| Compound | Symmetry | System | expt. | Functional | Remark | Result |
|---|---|---|---|---|---|---|
| hcp Rh | P63/mmc | - | Rh (Fm-3m): shear modulus = 153 GPa, Young's modulus = 370 GPa | LDA | - | average DOS within approximately ±0.2 eV of the Fermi level 1.542 states/eV per atom; mean Fermi speed 4.305 10⁵ m/s; Voigt–Reuss–Hill shear modulus 124.7 GPa; Hill-averaged Young's modulus 330.8 GPa; elastic tensor component C$_{11}$ 518.9 GPa; elastic tensor component C$_{12}$ 202.7 GPa |
| Mg2ZrN2 | P-3m1 | - | - | PBEsol | - | average DOS within approximately ±0.2 eV of the Fermi level 0.252 states/eV per atom |
| tetragonal MnFe$_2$Co$_3$ | No. 123 | ε$_{biax}$ = -2.4% in the (110) plane | - | r2SCAN | - | average DOS within approximately ±0.2 eV of the Fermi level 0.174 states/eV per atom; spin polarization around the Fermi energy 64.76 %; maximum site-projected spin moment 3.314 μ_B; energy relative to the unstrained structure 19.77 meV atom⁻¹; average in-plane stress (tensile positive) -12.08 GPa |
| cubic Mg$_3$Ca | No. 225 | - | - | vdW-DF-cx | doubtful: the k-mesh, or the interpolation on it, may be too coarse | average DOS within approximately ±0.2 eV of the Fermi level 0.585 states/eV per atom; mean Fermi speed 6.392 10⁵ m/s |
| rhombohedral BaPdZn$_2$ | No. 166 | ε$_{biax}$ = +2.4% in the (0001) plane | - | r2SCAN | - | average DOS within approximately ±0.2 eV of the Fermi level 0.528 states/eV per atom; mean Fermi speed 5.444 10⁵ m/s; energy relative to the unstrained structure 12.29 meV atom⁻¹; average in-plane stress (tensile positive) 3.290 GPa |
| orthorhombic TiRh$_5$ | No. 65 | +2% strain along [001], no Poisson relaxation | - | HISS | - | average DOS within approximately ±0.2 eV of the Fermi level 0.579 states/eV per atom; energy relative to the unstrained structure 7.095 meV atom⁻¹; axial stress under uniaxial loading (tensile positive) 8.128 GPa |
| rock-salt TiN | - | ε$_{biax}$ = -1% in the (111) plane | - | PBEsol | - | average DOS within approximately ±0.2 eV of the Fermi level 0.397 states/eV per atom; mean Fermi speed 7.337 10⁵ m/s; energy relative to the unstrained structure 3.455 meV atom⁻¹; average in-plane stress (tensile positive) -6.016 GPa |
| tetragonal RhCu$_2$Ga | No. 123 | - | - | HSE06 | - | average DOS within approximately ±0.2 eV of the Fermi level 0.165 states/eV per atom; mean Fermi speed 8.702 10⁵ m/s |